Calculated properties

* Al2 As3 Ga3 N3 Sb1 in P31m, No. 157, (10-10) face, 15.4 Å thick film: LDA (remark: doubtful: it includes the strain energy of another functional's geometry) surface energy -0.4 J/m²
* Cu2CdSiSSe3 in Cm, (010) surface, 4.0 Å film: r2SCAN surface energy 0.4 J/m²
* ordered Hg0.5Zn0.5Se in Pna21, No. 33, (100) face, 3.6 Å thick film: BLYP+D3 (remark: doubtful: it includes the strain energy of another functional's geometry) surface energy 0.5 J/m²
* In2Te in C2/m, (110) surface, 12.4 Å film: PBEsol surface energy 0.4 J/m²
* ordered LaTe0.75S0.25 in R-3m, No. 166, (11-20) face, 4.4 Å thick film: HSE06 (remark: doubtful: it includes the strain energy of another functional's geometry) surface energy 0.7 J/m²
* strontium metasilicate in Pna21, No. 33, (010) face, 5.6 Å thick film: optB86b-vdW (remark: doubtful: it includes the strain energy of another functional's geometry) surface energy 0.7 J/m²
* BaIrGe in P213, (001) surface, 6.7 Å film: PET-MAD-S 1.6 (machine-learned potential) surface energy 1.0 J/m²
* Co1 Fe3 Ni1 in P4mm, No. 99, (110) face, 5.2 Å thick film: PBEsol surface energy 2.8 J/m²
* Hf1 N2 Zn1 in I-42d, No. 122, (110) face, 6.6 Å thick film: HSE06 surface energy 1.7 J/m²
* Cl3 F1 Rb2 V1 in Immm, No. 71, (100) face, 6.3 Å thick film: HSE06 (remark: not the ground state) surface energy 0.3 J/m²
* SrAu2Al2 in I4/mmm, (100) surface, 6.5 Å film: PBEsol surface energy 1.1 J/m²
* Cl6 Pb2 Pd1 in P21/c, No. 14, (001) face, 12.1 Å thick film: HSE06 surface energy 0.1 J/m²